DFT results

DD-PBE0 on HSE06 geometries run on 4H-SiC [P63mc], substitutional vanadium on the Si site paired with substitutional Ge on the Si site, 4H polytype, charge 0, spin 1/2, on the hexagonal site of Si and the quasi-cubic site of Si, about Cs symmetry, nucleus: V with 4 C at 1.95 to 1.98 Å, part of the defect and with the most spin finished: net unpaired spin inside the atomic Voronoi polyhedron = 0.979 electrons